GGA-PBEsol predicts that monoclinic Cd3ZnSe3Te (No. 8) (at 4.5 gigapascals) has a calculated minimum direct energy gap of 0.539 eV.
r²SCAN gives monoclinic Cs3KAu2AsP (No. 6) a hole eff. mass (directional harmonic avg.) of 1.342 m₀, a highest Γ-point phonon frequency of the simulation cell of 290.0 1/cm and a mixing energy relative to Cs3KAu2P2 and Cs3KAu2As2 in the Pm structure of 2.498 meV atom⁻¹.
GGA-PBEsol predicts that triclinic CuInGeTe3Se (No. 1) has a hole eff. mass (directional harmonic avg.) of 0.210 m₀.
LDA predicts that chalcopyrite MgSnP2 has an average volume per atom of 24.1 Å³ per atom.